DFT results

Al2Ga2ScN5 (R3m) / HSE06 / formation energy -1.10 eV/atom
BiAgMg (P63mc) / HSE06 / formation energy -0.12 eV/atom